First-principles data

* the reaction IrCl(CO)3* → Ir(CO)3* + Cl* on Ir(111) precovered with 15.5 Zn per nm², 1.03 nm² cell: RPBE//rev-vdW-DF2 (remark: DFT didn't follow the whole path) transition-state energy referenced to the vapor-phase reactant 0.10 eV
* the reaction Cu(iPr-amd)* → Cu(CH3CH(CH2)NC(CH3)NCH(CH3)CH3)* + H* on Al-terminated θ-CuAl2(001) precovered with 5.5 C2H5 per nm², 1.83 nm² cell, iPr-amd: N,N'-diisopropylacetamidinate: RPBE//rev-vdW-DF2 (remark: the surface itself rearranges; the layer rearranges into a higher form than its reference, and a lower one may exist) transition-state energy referenced to the vapor-phase reactant 3.04 eV, coverage-induced shift of the transition-state energy from its clean-surface value, both relative to the gas phase 4.32 eV
* decomposition of SiHCl₃* to SiHCl₂* + Cl* on the Co/Si termination of CoSi(100) in the presence of preadsorbed cobalt (20.5 atoms/nm²), A = 1.17 nm²: r2SCAN+rVV10//rev-vdW-DF2 (remark: the same calculation in rev-vdW-DF2 missed its lab check on clean surfaces' barriers; the energy of spin polarization is rev-vdW-DF2's; the slab's lower magnetic state isn't used; further bonds break past the saddle) transition-state energy referenced to the vapor-phase reactant -0.83 eV
* the reaction cyclo[CH(SiCl3)CHCHCHCH]* → (Cp)* + SiCl3* on Si-terminated HfSi(210) (axes b < c < a): RPBE//rev-vdW-DF2 transition-state energy referenced to the vapor-phase reactant 0.88 eV
* elementary step SiH₃N(CH₃)₂* → N(CH₃)₂* + SiH₃* on the Si-terminated tetragonal WSi₂(112) slab bearing 18.5 W per nm², A = 1.24 nm²: rev-vdW-DF2 (remark: this method missed its lab check on clean surfaces' barriers; the barrier may be too high, as the path starts above the reactants' lowest state; the layer is metastable; further bonds break past the saddle) transition-state energy referenced to the vapor-phase reactant -2.98 eV
* the reaction MoI4* → MoI3* + I* on Mo(110) precovered with 3.6 C2H5 per nm², 1.12 nm² cell: RPBE//rev-vdW-DF2 (remark: the barrier may be too high, as the path starts above the reactants' lowest state; the saddle has no imaginary mode on a rigid slab; the layer rearranges into a higher form than its reference, and a lower one may exist) transition-state energy referenced to the vapor-phase reactant -2.08 eV
* reaction Rh(EtCp)(chd)* → Rh(EtCp)* + chd* on Rh(111) precovered with 10.2 H per nm², 1.57 nm² cell, chd: 1,3-cyclohexadiene: RPBE//rev-vdW-DF2 (remark: DFT didn't follow the whole path) transition-state energy referenced to the vapor-phase reactant 4.15 eV
* reaction Ru(cymene)(tmm)* → Ru(tmm)* + cymene* on Ru(0001) precovered with 10.1 H per nm², 1.59 nm² cell, cymene: p-cymene, tmm: trimethylenemethane: RPBE//rev-vdW-DF2 (remark: the search may have missed a lower arrangement of the layer; any barrier to entering the layer is left out; DFT didn't follow the whole path) transition-state energy referenced to the vapor-phase reactant 2.42 eV
* reaction SiH3N(CH3)2* → N(CH3)2* + SiH3* on Ru/Si-terminated CsCl-type RuSi(110) precovered with 7.2 Cl per nm², A = 0.97 nm²: rev-vdW-DF2 (remark: this method missed its lab check on clean surfaces' barriers; the barrier may be too high, as the path starts above the reactants' lowest state; the layer rearranges into a higher form than its reference, and a lower one may exist; only an estimate, as no saddle converged) transition-state energy referenced to the vapor-phase reactant 1.57 eV, coverage-induced shift of the transition-state energy from its clean-surface value, both relative to the gas phase 2.56 eV
* H₂(ads) → 2 H(ads) on Al-terminated Al₃Ti(110), Cl precoverage 11.4 nm⁻², A = 1.4 nm²: optB88-vdW//rev-vdW-DF2 (remark: the same calculation in rev-vdW-DF2 missed its lab check on clean surfaces' barriers; the layer has a lower arrangement that the search missed; the barrier may be far too high, as the path may not begin at the reactant's lowest pose; the surface itself rearranges; may include a further rebuilding of the surface; a lower path may have been missed; DFT didn't follow the whole path) transition-state energy referenced to the vapor-phase reactant 0.77 eV
* reaction CoCp(CO)2* → Co(cyclo[CCHCHCHCH])(CO)2* + H* on Si-terminated CoSi2(111) precovered with 6.1 Co per nm², A = 1.49 nm²: RPBE//rev-vdW-DF2 transition-state energy referenced to the vapor-phase reactant -0.71 eV, coverage-induced shift of the transition-state energy from its clean-surface value, both relative to the gas phase -1.78 eV
* the reaction Si3H8* → SiH3SiH2* + SiH3* on Si-terminated NbSi2(10-12) precovered with 3.9 N(CH3)2 per nm², 1.53 nm² cell: RPBE//rev-vdW-DF2 (remark: the surface itself rearranges; the layer rearranges into a higher form than its reference, and a lower one may exist; any barrier to entering the layer is left out; only an estimate, as no saddle converged) transition-state energy referenced to the vapor-phase reactant 2.37 eV
* MoCl₄–Cl bond-breaking step MoCl₅* → MoCl₄* + Cl* on Si-terminated t-MoSi₂(112) with 3.2 N(CH₃)₂ nm⁻² preadsorbed, A = 1.24 nm²: RPBE//rev-vdW-DF2 transition-state energy referenced to the vapor-phase reactant 0.58 eV, coverage-induced shift of the transition-state energy from its clean-surface value, both relative to the gas phase 2.63 eV
* reaction Al(C₂H₅)₃* → Al(C₂H₅)₂* + C₂H₅* on Al/Sc-terminated Al₃Sc(111) precovered with 2.5 (Cp) per nm², A = 2.03 nm²: rev-vdW-DF2 (remark: this method missed its lab check on clean surfaces' barriers; any barrier to entering the layer is left out) transition-state energy referenced to the vapor-phase reactant -0.73 eV
* reaction AlI3* → AlI2* + I* on Al-terminated γ-TiAl(110) precovered with 3.7 CH3CH(CH3)O per nm², A = 1.37 nm²: optB88-vdW//rev-vdW-DF2 (remark: the same calculation in rev-vdW-DF2 missed its lab check on clean surfaces' barriers; the saddle has no imaginary mode on a rigid slab; the layer rearranges into a higher form than its reference, and a lower one may exist; the search may have missed a lower arrangement of the layer; the barrier may be too low, as DFT didn't follow the whole path; any barrier to entering the layer is left out; an earlier saddle may be higher) transition-state energy referenced to the vapor-phase reactant -0.63 eV